{"compound": "rhombohedral ordered Ba₀.₅Ca₀.₅Te", "space_group": "R3̄m, no. 166", "method": "HSE06 + spin-orbit coupling", "900 K intrinsic carrier concentration [cm⁻³]": 5e+14}
{"compound": "ikunolite (Bi₄S₃)", "method": "r2SCAN+rVV10", "phonon free energy Fph(50 K) [meV per atom]": 20, "phonon free energy Fph(100 K) [meV per atom]": 12, "phonon free energy Fph(200 K) [meV per atom]": -17, "phonon free energy Fph(298 K) [meV per atom]": -58, "phonon free energy Fph(600 K) [meV per atom]": -228, "phonon free energy Fph(1000 K) [meV per atom]": -512}